We ran HSE06 on NaTa3O8 (No. 72) (carriers: electrons) and found that its minimum eigenvalue of the electron effective mass tensor at the HSE06 level is 0.60 m₀, its maximum eigenvalue of the electron effective mass tensor at the HSE06 level is 2.68 m₀, its assured DOS mass md* for electrons from HSE06 is 1.43 m₀, its electron complexity factor (HSE06) is 1.4, its assured HSE06 conduction-band complexity factor is 1.4 and its minimum same-k energy spacing from the lowest conduction band to the next near the conduction band minimum in HSE06 is 0.84 eV.

When wurtzite-stannite Ag2HgSnSe4 (carriers: electrons) is calculated with HSE06, the minimum eigenvalue of the electron effective mass tensor at the HSE06 level is 0.07 m₀, the maximum eigenvalue of the electron effective mass tensor at the HSE06 level is 0.08 m₀, the assured DOS mass md* for electrons from HSE06 is 0.07 m₀, the electron complexity factor (HSE06) is 0.8, the assured HSE06 conduction-band complexity factor is 0.8 and the minimum same-k energy spacing from the lowest conduction band to the next near the conduction band minimum in HSE06 is 1.16 eV.

When Ga2Si2O7 (No. 15) (carriers: electrons) is calculated with HSE06, the minimum eigenvalue of the electron effective mass tensor at the HSE06 level is 0.38 m₀, the maximum eigenvalue of the electron effective mass tensor at the HSE06 level is 0.47 m₀, the assured DOS mass md* for electrons from HSE06 is 0.41 m₀, the electron complexity factor (HSE06) is 1, the assured HSE06 conduction-band complexity factor is 1 and the minimum same-k energy spacing from the lowest conduction band to the next near the conduction band minimum in HSE06 is 2.01 eV.

We ran HSE06 on LuInO3 (Ibca) (carriers: electrons) and found that its minimum eigenvalue of the electron effective mass tensor at the HSE06 level is 0.33 m₀, its maximum eigenvalue of the electron effective mass tensor at the HSE06 level is 0.33 m₀, its assured DOS mass md* for electrons from HSE06 is 0.32 m₀, its electron complexity factor (HSE06) is 1, its assured HSE06 conduction-band complexity factor is 1 and its minimum same-k energy spacing from the lowest conduction band to the next near the conduction band minimum in HSE06 is 2.58 eV.